Computed values

## Y4Ga2Sn3Ge in Cm
r2SCAN results
mean density of states in a window of roughly ±0.4 eV centred on EF: 0.470 states/eV per atom
Voigt–Reuss–Hill shear modulus: 33.99 GPa
VRH-averaged elastic modulus E: 87.73 GPa
mixing energy relative to Y₂GaGe₂ and Y₂GaSn₂ in the Immm structure: 18.30 meV/atom
νH: 0.291
vL (polycrystal): 4.293 km s⁻¹

## lead cadmium sulfide (Pb₄CdS₅) in I4, no. 79, (110) face, 12.9 Å thick film
r2SCAN+rVV10+SOC results
electron affinity χ: 3.5 eV

## lithium barium silver phosphide (LiBa₂AgP₂) in P6̄m2, no. 187, cadmium incorporated on the lithium sublattice, sublattice concentration 1/4
MACE-MPA-0 (machine-learned potential) results
substitution energy: 0.7 eV

## I₂Mg₂Se in P3̄m1, no. 164, two-dimensional crystal, thickness of 2 layers
r2SCAN results
ionization potential (IP): 6.4 eV

## Ga-Al compound Ga₂Al in P4/mmm, no. 123
HSE06 results
mean density of states in a window of roughly ±0.2 eV centred on EF: 0.356 states/eV per atom
average vF: 12.42 10⁵ m/s

## Hf₅N₄O₆Zr in Cm, no. 8, neutral vacancy on the hafnium sublattice (site 3 of 5), 32 atoms per supercell, pure elements as reference
AM05 results
remark: doubtful: it includes the strain energy of another functional's geometry
energy of formation: 13.5 eV

## Mo₃S₂Se₆Ti in Cm, no. 8, arsenic incorporated on the sulfur sublattice (next to 3 Mo), sublattice concentration 1/4
r2SCAN+SOC results
mean density of states in a window of roughly ±0.4 eV centred on EF: 0.409 states/eV per atom

## IrSn in P-3m1, Co substituting for Ir, 1 in 18
r2SCAN results
a: 3.984 angstrom
c: 5.614 angstrom
doped-site bond distance d_avg, averaged over the 8 nearest neighbours: 2.668 angstrom
relative change in volume per atom: -0.656 %

## D024 Pd₃Ti in P6₃/mmc, no. 194, niobium incorporated on the titanium sublattice (site 1 of 2), sublattice concentration 1/12
r2SCAN+SOC results
remark: doubtful: it includes the strain energy of another functional's geometry
substitution energy: 1.1 eV

## monoclinic ScOF in P21/c, (010) surface, 7.7 Å film
HSE03 results
ionization potential (IP): 4.6 eV

## Bi₂S₄Sr₃Te₂ in R3̄m, no. 166, neutral vacancy on the sulfur sublattice (next to 6 Sr), 33 atoms per supercell, pure elements as reference
r2SCAN+D3(BJ) results
energy of formation: 5.5 eV

## AlC₂OTi₄ in Amm2, no. 38
PBEsol+DMFT results
theoretical electronic band gap: 0.0 eV